Computed values

r²SCAN gives rhombohedral Ba-Pt-Ag-Au compound Ba6PtAgAu2 (space group R3, no. 146) a main component V_zz of the EFG tensor at Pt of -0.58 ×10²¹ V/m² and a η_Q(Pt) of 0.00.
r²SCAN gives iridium-193 Mössbauer spectra of tetragonal Ti2NiIrCu2Ga2 (space group P-4m2, no. 115) a quadrupole splitting ΔE_Q of Ir of 0.08 mm/s, a main component V_zz of the EFG tensor at Ir of 0.49 ×10²¹ V/m² and a η_Q(Ir) of 0.00.
r²SCAN gives tetragonal calcium copper gold silicide (CaCuAuSi2) (space group I-4m2, no. 119) a main component V_zz of the EFG tensor at Au of -4.51 ×10²¹ V/m², a η_Q(Au) of 0.00, an absolute value of the nuclear quadrupole coupling constant of gold of 59.6 MHz and a highest-frequency Au NQR line of 29.8 MHz.
r²SCAN predicts that tetragonal Ir-Pt-Ga compound IrPtGa2 (space group P4/mmm, no. 123) has a main component V_zz of the EFG tensor at Ir of 11.6 ×10²¹ V/m², a η_Q(Ir) of 0.00, an absolute value of the nuclear quadrupole coupling constant of iridium of 229 MHz, a highest-frequency Ir NQR line of 115 MHz, a main component V_zz of the EFG tensor at Pt of 16.3 ×10²¹ V/m² and a η_Q(Pt) of 0.00.
r2SCAN shifted to the HSE06 gap predicts that rhombohedral lithium rhodium fluoride (LiRhF6) (space group R-3, no. 148) has an absorption coefficient at 589 nm from direct transitions of 34 per μm.
r2SCAN+rVV10 predicts that the Zn2SnO4 (001) [spinel (100)]/CaPtO3 (011) interface has a potential step due to the interface dipole of -1.39 eV.
r2SCAN+rVV10 predicts that rhombohedral AgBiTe2 (silver bismuth ditelluride) (space group R-3m, no. 166) has a total DOS at the Fermi energy calculated with SOC of 0.06 per eV per atom.
r²SCAN predicts that tetragonal Ca-Au-Ga compound CaAu2Ga2 (space group I4/mmm, no. 139) has an absolute value of the nuclear quadrupole coupling constant of gold of 19.2 MHz and a highest-frequency Au NQR line of 9.61 MHz.
r²SCAN predicts that orthorhombic niobium gold carbide (Nb4AuC2) (space group Cmcm, no. 63) has a main component V_zz of the EFG tensor at Au of 14.8 ×10²¹ V/m², a η_Q(Au) of 0.33, an absolute value of the nuclear quadrupole coupling constant of gold of 196 MHz, a highest-frequency Au NQR line of 99.7 MHz, a main component V_zz of the EFG tensor at C of -0.16 ×10²¹ V/m² and a η_Q(C) of 0.97.
r2SCAN with HSE06 band edges gives the point defect Mo_V in monoclinic iridium vanadium oxide (IrV3O9) (space group C2/c, no. 15) (4e position (0, 0.47, 0.25), grown under conditions most conducive to this defect) a ΔE_f(q = +1) with the Fermi energy at the VBM of 0.05 eV.
r²SCAN gives orthorhombic CsVO3 (caesium metavanadate) (space group Pbcm, no. 57) (at T = 300 K) a 4ph percentage of the scattering rate of heat-carrying modes of 12 and a coherence contribution to lattice thermal conductivity in percent of 13.
r2SCAN + SOC gives orthorhombic Ti-Fe-Ni-Rh compound TiFeNiRh (space group Pmmm, no. 47) a Fe orbital magnetic moment (spin quantization axis along a) of 0.061 μB, a Ni orbital magnetic moment (spin quantization axis along a) of 0.022 μB, a Rh orbital magnetic moment (spin quantization axis along a) of 0.020 μB and a μ_orb of Fe (spins ∥ b) of 0.056 μB.